Na2BaMg(PO4)2 [P-3] / diffusion Monte Carlo on cohesion (with LDA's fixed nodes, against r2SCAN) / ΔE_coh (DMC − DFT): 0.01 eV/atom
Fe2Ba2LiN3 [C2/c], double counting: fixed, bands: pbesol, kelvin: 600 / PBEsol+DMFT at 600 K with a fixed double counting / magnetic-ion contribution to the states at the poorer edge of the DMFT gap (0 if there is no gap or a wide band sets it): 0.00 %
orthorhombic magnesium silicon nitride / diffusion Monte Carlo on cohesion (with LDA's fixed nodes) / cohesive energy E_coh from diffusion quantum Monte Carlo: 5.35 eV/atom
Nb2TeSe2 [P21/m] / r²SCAN / modulus of rigidity: 40 GPa / elastic modulus (E): 99 GPa
MgCsAs [P4/nmm] / r2SCAN+rVV10 / E_form: -0.86 eV/atom
MoSi2-type Al2Os, share: 10 / HSE06 with 10% exact exchange / Eg (HSE06, α = 10%): 0.56 eV
Fe4CoGa [P4/mmm], (110) surface / r²SCAN / work function φ: 4.81 eV
InBiO2(21-30) surface [P63/mmc] / r2SCAN+rVV10 / E_surf: 1.02 J/m^2
Al2CS [I-42d] / r²SCAN / density: 2.67 g/cc / signed distance to the hull of all other phases (positive above): -23 meV per atom / E_coh per atom: 5.16 eV/atom
Ni4MgO8 [R-3m] / HSE / net magnetic moment μ: 0.00 Bohr magnetons per atom
Sr3AlN3 [P63/m] / AFQMC on cohesion (with the RPA's size correction) / atomisation energy per atom calculated with AFQMC: 4.24 eV/atom / relative correlation contribution to the cohesive energy: 48.2 %
AcNaS2 [R-3m] / HSE / calculated band-gap energy: 3.60 eV
MgRhSb [F-43m], (110) surface / GGA-PBEsol / work function φ: 4.18 eV
ZnKAsO4 [I-4] / r²SCAN / modulus of rigidity: 11 GPa / elastic modulus (E): 30 GPa
MgI2·2H2O [C2/m] / HSE / calculated smallest direct gap: 4.98 eV
Cu4Mo5O17 [P-1] / r2SCAN+U / density: 5.26 g/cc / signed distance to the hull of all other phases (positive above): 16 meV per atom
Ti4MoC5 [R-3m] / r²SCAN / average volume per atom: 10.2 Å3/atom
Ba8As5H [I-4] / r²SCAN / density: 4.97 g/cc / signed distance to the hull of all other phases (positive above): 14 meV per atom / E_coh per atom: 3.62 eV/atom
TiWP2 [P-3m1], (10-11) surface / r²SCAN / E_surf: 1.89 J/m^2
Mg2NbN3 [P21/c] / HSE / calculated band-gap energy: 2.22 eV
AlFe5Mn2(111) surface [P4/mmm] / r²SCAN / E_surf: 2.33 J/m^2
sodium hydrogen cyanamide [Pbcm] / r2SCAN+rVV10 / density: 1.89 g/cc / signed distance to the hull of all other phases (positive above): 45 meV per atom / E_coh per atom: 4.53 eV/atom
Ca2GeO4 [P-3m1] / HSE / calculated smallest direct gap: 5.18 eV / calculated band gap including spin-orbit coupling: 4.94 eV
IrY3Ge3 [C2/m] / r²SCAN / density: 7.56 g/cc / signed distance to the hull of all other phases (positive above): 12 meV per atom / E_coh per atom: 5.44 eV/atom / Fermi-level density of states: 0.52 per eV per atom
arsenic pentafluoride [P63/mmc] / QSGW / minimum vertical gap Eg,dir in qsGW: 12.79 eV
Ba2LaFe3O9 [P4/mmm] / r²SCAN / average volume per atom: 12.2 Å3/atom
RuLa2C4 [Ibam] / PBEsol+DMFT at 600 K with a fixed double counting, paramagnetic / DMFT gap in the paramagnetic phase: 0.0 eV / DMFT mass enhancement: 1.05 / γ_DMFT per f.u.: 3.2 mJ/(mol K²) / maximum root-mean-square z component of the instantaneous local moment in DMFT: 1.53 Bohr magnetons / largest PM-state long-lived site magnetic moment along one axis calculated with DMFT: 0.05 Bohr magnetons
In3Rh2La3 [P-62m] / r²SCAN / average volume per atom: 25.7 Å3/atom
Zr3Mn2Ga6 [Pmmn] / r²SCAN / modulus of rigidity: 73 GPa / elastic modulus (E): 177 GPa
WZrN2 [Pnma] / PBEsol+DMFT at 600 K, paramagnetic / DMFT mass enhancement: 1.05 / γ_DMFT per f.u.: 2.9 mJ/(mol K²) / instantaneous local moment from dynamical mean-field theory: 1.646 Bohr magnetons / long-time local moment from DMFT: 0.06 Bohr magnetons / DMFT gap in the paramagnetic phase: 0.0 eV
Cu15Y3Gd2Ba10O35 [P2/m] / r²SCAN / net magnetic moment μ: 0.00 Bohr magnetons per atom
Ru4MnHf5 [P4/mmm] / r²SCAN (remark: the magnetic order is undecided) / net magnetic moment μ: 0.01 Bohr magnetons per atom